First-principles data

Task: estimate the r2SCAN result for TiVS3 (P21/m, monoclinic).
Answer: calculated density 3.69 g/cc, signed distance to the hull of all other phases (positive above) 52 meV atom⁻¹, cohesive energy per atom 5.06 eV atom⁻¹ and electronic density of states at the Fermi level N(E_F) 0.25 per eV per atom

Task: estimate the spin-polarised G0W0@HSE06 result for CaVO2 (I41/amd, tetragonal) (start: HSE06).
Answer: E(lowest unoccupied d) − E_CBM (G₀W₀/HSE06) 0.28 eV